{"compound": "baddeleyite-type O2Ti", "method": "DFT-r2SCAN", "density [g/cm³]": 4.57, "energy above competing phases [meV/atom]": 41, "cohesive energy [eV/atom]": 6.74, "experiment": "density = 4.72 g/cm³ (akaogiite); O2Ti (phase not stated): cohesive energy = 6.47 eV per atom"}
{"compound": "Cs2CaO2", "space_group": "Ibam", "method": "DFT-PBE", "volume [Å³/atom]": 25.6}